Calculated properties

Ca2 Ni6 P5 (space group I4/mmm) (at 2 GPa) was studied in DFT (PBEsol), where its volume per atom equals 13.1 Å3/atom.
Within DFT (PBE), Co1 Fe2 Ru1 (space group P4/mmm) is found to have a volume per atom of 12.4 Å3/atom.
Ge1 O4 Si1 (space group Cmmm) (at 1.5 GPa) was studied in PBEsol+D3, where its volume per atom equals 8.6 Å3/atom.
Cu1 Hg1 O2 (space group P3m1) was studied in PBE+D3(BJ), where its volume per atom equals 14.1 Å3/atom.